α-cristobalite SiO2(101) with 4.9 single silanols per nm², band of the umbrella of CH3 bonded to N (4 modes per cell) at the reacting site after the step O-SiMe3* + SiH(NMe2)3 → O-SiH(NMe2)2* + SiMe3(NMe2) (earlier: SiMe3(NMe2) binds at O-H and loses NMe2 as HNMe2), 1.6 nm² cell by rev-vdW-DF2 (remark: not checked against measurements; the product may have lower forms) => infrared intensity per cell for polarization perpendicular to the surface 1.3 km/mol